First-principles data

Crystal & Symmetry & Case & Theory & Result \\
\hline
trigonal TiCo₂AsP & P3̄m1 & 2 + 2 superlattice & SevenNet-l3i5 (machine-learned potential) & elastic constant C44 62.38 GPa; Poisson's ratio (Voigt–Reuss–Hill average) 0.386; isotropic aggregate V_P 5.575 km/s; shear sound speed (polycrystalline) 2.401 km/s; Debye temperature from elastic constants 335.2 K \\
monoclinic Ag₂AlInSe₄ & P2₁ & 2 + 2 superlattice & DFT-r2SCAN & D_calc 5.265 g cm⁻³; mean NN distance 2.459 Å; lattice constant a 8.371 Å; b-axis length 5.962 Å; c-axis length 8.512 Å; ∠(a, c) of the conventional cell 90.03 degrees \\